First-principles data

We ran SevenNet-0 (machine-learned potential) on the point defect Se_O in O3SiSr in Pm-3m (1 in every 24 substituted) and found that its substitution energy is 5.49 eV.
We ran DFT (LDA) on Au substituting for Ti in ramsdellite TiO2 in Pnma (1 in 8) (remark: doubtful: it includes the strain energy of another functional's geometry) and found that its substitution energy is 10.57 eV.
When the point defect Sn_Zn (next to 8 Mg and 4 Zn) in ordered Mg0.625Zn0.375 in C2/m (1 in every 12 substituted) is calculated with optB88-vdW (remark: doubtful: it includes the strain energy of another functional's geometry), the substitution energy is 0.62 eV.
We ran DFT-PBEsol on the point defect C_N (site 2 of 4) in N2ScY in P2/m (1 in every 12 substituted) and found that its substitution energy is 3.94 eV.
When the point defect Zn_Li in C2LiLuO6 in R-3 (1 in every 4 substituted) is calculated with PET-OMat-S (machine-learned potential), the substitution energy is 3.12 eV.
When the point defect Mg_In in ordered In0.4Ga0.4Al0.2As in I-4m2 (1 in every 6 substituted) is calculated with DFT-r2SCAN, the substitution energy is 0.18 eV.
We ran OFR2 on the point defect Au_Pd (next to 3 Ca and 6 In) in CaInPd in P31m (1 in every 9 substituted) (remark: doubtful: it includes the strain energy of another functional's geometry) and found that its substitution energy is 0.19 eV.
We ran DFT-HSE06 on the point defect Au_Pd in BPd2 in Pnnm (1 in every 16 substituted) (remark: doubtful: it includes the strain energy of another functional's geometry) and found that its substitution energy is 1.24 eV.
We ran DFT (LDA) on the point defect Cl_F (site 1 of 2) in F6In2Ti in C2/m (1 in every 18 substituted) (remark: doubtful: it includes the strain energy of another functional's geometry) and found that its substitution energy is 2.29 eV.
When Se substituting for P (site 1 of 3) in Ga4Al2P3As3 in Pm (1 in 6) is calculated with DFT-PBEsol, the substitution energy is 0.52 eV.
When the point defect Ni_Pt in Ba2Ga4PtZn3 in P-4m2 (1 in every 4 substituted) is calculated with DFT-PBEsol, the substitution energy is 1.17 eV.
When the point defect Ca_Mg in As4In2MgSn in I-42m (1 in every 4 substituted) is calculated with DFT-PBEsol, the substitution energy is -0.30 eV.
We ran DFT-r2SCAN on P substituting for C in Mg2Rh6C in Fm-3m (1 in 4) and found that its substitution energy is -1.25 eV.
When the point defect C_B in B2Rb2Se7 in P-1 (1 in every 8 substituted) is calculated with DFT-r2SCAN, the substitution energy is 3.58 eV.
We ran DFT (LDA) on Ca substituting for Mg in MgRhPdZn in F-43m (1 in 8) (remark: doubtful) and found that its substitution energy is 0.86 eV.
When the point defect Hf_Zr (site 3 of 3) in C5TaWZr3 in R3m (1 in every 12 substituted) is calculated with DFT-r2SCAN (remark: doubtful: the result may have an error that comes from the set-up or the analysis), the substitution energy is -0.52 eV.
We ran r2SCAN+rVV10 on the point defect Fe_Ti in Lu2MgO6Ti in P2_1/c (1 in every 4 substituted) and found that its substitution energy is 6.08 eV.
When the point defect Sn_Ga (site 1 of 3) in Al5AsGa3N7 in Cm (1 in every 6 substituted) is calculated with r2SCAN-L (remark: doubtful: it includes the strain energy of another functional's geometry), the substitution energy is 2.43 eV.
We ran DFT-HSE06 on the point defect Na_Sr in Al4O7Sr in C2/c (1 in every 4 substituted) and found that its substitution energy is 5.50 eV.
We ran r2SCAN+D3(BJ)+SOC on the point defect Pd_Li in AcBi2KLi2 in P-3m1 (1 in every 8 substituted) (remark: doubtful) and found that its substitution energy is 0.63 eV.
When the point defect Sn_Mg in B1 MgSe (1 in every 27 substituted) is calculated with r2SCAN+rVV10, the substitution energy is 2.62 eV.
We ran r2SCAN+rVV10 on the point defect As_Al in delafossite AlCuO2 in R-3m (1 in every 7 substituted) and found that its substitution energy is 7.58 eV.
When the point defect Pt_Sn in O4SnSr2 in P4_2/ncm (1 in every 4 substituted) is calculated with DFT-PBEsol, the substitution energy is 3.61 eV.
When the point defect P_Se in ordered SnSe0.25Te0.75 in Cmmm (1 in every 4 substituted) is calculated with BEEF-vdW (remark: doubtful), the substitution energy is 1.29 eV.
When the point defect Cu_Pb in O3PbZr in Imma (1 in every 8 substituted) is calculated with SevenNet-0 (machine-learned potential), the substitution energy is 2.44 eV.
When the point defect Ir_Sr in antiferrodistortive O3SrTi (1 in every 8 substituted) is calculated with DFT-r2SCAN, the substitution energy is 10.82 eV.
When the point defect Zn_Al in AlCo4Nb in F-43m (1 in every 4 substituted) is calculated with DFT-HSE06, the substitution energy is 0.68 eV.
We ran DFT-PBEsol on the point defect C_N (next to 3 Hf and 3 Zr) in ordered Hf0.375Zr0.625N in R-3m (1 in every 16 substituted) and found that its substitution energy is 1.55 eV.
We ran DFT-HSE06 on In substituting for Al (7-fold site) in Sr3Au2Al7 in C2/m (1 in 21) (remark: doubtful: it includes the strain energy of another functional's geometry) and found that its substitution energy is 0.03 eV.
When the point defect Pt_Ge in D03 Fe3Ge (1 in every 8 substituted) is calculated with DFT (LDA) (remark: doubtful: it includes the strain energy of another functional's geometry), the substitution energy is 0.97 eV.
When vanadium at the platinum position in N2Pt in Pa-3 (1 in every 8 substituted) is calculated with r2SCAN-L, the substitution energy is -1.28 eV.
When the point defect Br_Sn in α-Sn in Fd-3m (1 in every 32 substituted) is calculated with DFT-HSE06 (remark: doubtful: it includes the strain energy of another functional's geometry), the substitution energy is 1.17 eV.